Calculated properties

crystal; symmetry; system; functional; remark; result
KGeH2; P1; -; r²SCAN; -; calculated band gap 2.26 eV
Mg2Rh3Si (magnesium rhodium silicide); R-3m; (01-15)-oriented surface; r²SCAN; -; work function Φ 4.14 eV
Ti5In2Sb; Fmmm; -; r2SCAN+rVV10; -; E_form -0.36 eV per atom
BeLiAsO4; R3; -; r²SCAN; -; "volumetric mass density 3.46 g cm⁻³; energy relative to competing phases -40 meV per atom; cohesion energy 4.93 eV per atom"
Gd3RuO7 (gadolinium ruthenium oxide); Cmc2_1; -; r²SCAN; -; "shear modulus 74 GPa; E-modulus 188 GPa"
CsMnCrF6; Imma; -; r2SCAN+U; -; "maximum on-site magnetic moment 4.21 Bohr magnetons; saturation magnetization 0.00 T; energy gain of the FM state over the most stable alternative spin configuration -4 meV per magnetic atom"
SnI2Cl2; C2/c; (31-1)-oriented surface; r2SCAN+rVV10; perhaps lowered by a distortion; γ_surf 0.10 J/m2
Sn2Cd2As3N; C2; -; r²SCAN; -; average volume per atom 24.5 Å^3/atom
Ni2P2O7; C2/m; -; r2SCAN+U+rVV10; -; calculated band gap 4.08 eV
B4COCl6; Pnma; -; HSE06; -; calculated band gap 4.78 eV
Sc2TiN3 (scandium titanium nitride); I4/mmm; (110)-oriented surface; r²SCAN; -; work function Φ 2.41 eV
Cu7S4 (copper sulfide); Pnma; (010)-oriented surface; r2SCAN+rVV10; -; work function Φ 5.42 eV
Hf2Ta2C3 (hafnium tantalum carbide); C2/m; -; r²SCAN; -; net spin moment 0.00 μB/atom
CuIn3P2Te2; P-4m2; -; HSE06; -; calculated smallest valence-to-conduction band separation at the same k-point 0.81 eV
HfNbC2 (hafnium niobium carbide); R-3m; -; r²SCAN; -; average volume per atom 11.8 Å^3/atom
orthorhombic VCeO3; -; -; PBEsol+DMFT at 600 K with no 4f levels on trivalent Ce; -; magnetic-ion character at the poorer band edge in DMFT, set to 0 if gapless or if a wide band determines the gap 83 %
Nd2Al3Si (neodymium aluminum silicide); Pmm2; -; r²SCAN; -; "shear modulus 58 GPa; E-modulus 139 GPa"
Na2NiH5 (sodium nickel hydride); P4/nmm; -; r²SCAN; the crystal is unstable; energy required to liberate one H2 molecule 0.11 eV per molecule
Ti4Ta2C5; C2; no spin; r²SCAN; -; E_form -0.95 eV per atom
Cs2PdAs2; Cmcm; -; HSE06; -; calculated band gap 1.41 eV
CeMnH4 (cerium manganese hydride); Cmcm; -; HSE06; -; calculated smallest valence-to-conduction band separation at the same k-point 2.58 eV
Ti4Fe3Rh; P4/mmm; -; r2SCAN+DMFT at 600 K with a fixed double counting, paramagnetic; -; "Eg (DMFT, paramagnetic) 0.0 eV; mass enhancement m*/m from DFT+DMFT 1.31; DMFT electronic specific heat coefficient per formula unit 16.0 mJ/(mol K²); DMFT instantaneous local magnetic moment 1.626 Bohr magnetons; local magnetic moment at long times in dynamical mean-field theory 0.25 Bohr magnetons"
CdInSbTe; R3m; (01-18) surface; r2SCAN+rVV10; -; γ_surf 0.46 J/m2
TiFeGe; P-62m; -; r²SCAN; -; E_form -0.50 eV per atom